compound; symmetry; system; theory; remark; result
tetragonal Zn2PBr; P-4m2; neutral point defect V_Br, supercell size: 32 atoms; r2SCAN+D3(BJ)-ATM; -; "theoretical widest gap near the Fermi level 0.960 eV; theoretical gap between filled and empty levels 0.000 eV"
monoclinic Pd4Au3In2 intermetallic; C2/m; -; DFT-HSE06; -; volume 17 Å³ per atom
Zn2ZrF8; C2/m; (100) surface, 9.4 Å film; DFT-r2SCAN; -; ionization potential 8.5 eV
trigonal RuNiCu intermetallic; P3m1; point defect Ir_Ru, 1/9 substitution; r2SCAN+SOC; doubtful: it includes the strain energy of another functional's geometry; substitution energy -0.5 eV